Calculated properties

Mo8VTa3 in Immm, orthorhombic was studied in r²SCAN, where its Bader volume averaged over Ta sites equals 15.3 Å³, its Bader volume averaged over V sites equals 11.2 Å³ and its Bader volume averaged over Mo sites equals 16.8 Å³.